DFT results

Crystal & Symmetry & Theory & Remark & Mixing enthalpy with respect to Immm Ba2SrSiCl2 and Immm SrCa2SiCl2 [meV/atom] \\
\hline
BaSrCaSiCl2 & Imm2 & MS0 & doubtful: it includes the strain energy of another functional's geometry & 14.44 \\